Simulation summary

GGA-PBE gives CuGaCl4 in Cmmm (remark: doubtful: the gap is so narrow that the bands may be crossed or inverted) a calculated bandgap of 0.1 eV.

PBE+U gives Tb2CrMnO6 in P21/c a lattice parameter a of 5.370 Å, a lattice constant b of 5.750 Å, a c of 9.175 Å and an angle between the a and c axes of the conventional cell of 125.2 degrees.

CHGNet 0.3.0+D3(BJ) (machine-learned potential) predicts that InAlP2 in P-4m2 (+1% biaxial strain in the (001) plane, other dimensions held) has an E(ε) − E(0) of 2.172 meV atom⁻¹ and an average in-plane normal stress (+ tensile, − compressive) of 1.536 GPa.

HSE06@PBE gives GeSi2N4 in P21/m ((001)-plane biaxial strain: +2%) a calculated direct gap Eg,dir of 5.427 eV.

r²SCAN predicts that SnMgSiGeN4 in Cm ((001)-plane biaxial strain: +2%) has a lattice parameter a of 8.956 Å, a lattice constant b of 5.600 Å, a c of 5.015 Å, a theoretical density of 4.779 g/cc, a mean nearest-neighbour distance of 1.854 Å and a minimum first-shell distance around Mg of 2.083 Å.

SevenNet-l3i5 (machine-learned potential) gives K2TaNbSe6 in P4/mmm (remark: without LO-TO splitting) a highest optical phonon frequency at Γ of 213 cm⁻¹.

MACE-MPA-0 (machine-learned potential) predicts that EuCo2Si2 in I4/mmm ((001)-plane biaxial strain: -2%) has an E(ε) − E(0) of 8.192 meV atom⁻¹ and an average in-plane normal stress (+ tensile, − compressive) of -4.149 GPa.

Experiment gives unstrained BaNiF4 (Cmc21) an ordered moment of 2 μB (for Ni, approximate; moments along b axis). LAK predicts that BaNiF4 (barium nickel fluoride) in Cmc21 (+1.5% uniaxial deformation along [100], cell otherwise fixed) has a maximum local spin moment of 1.785 μ_B.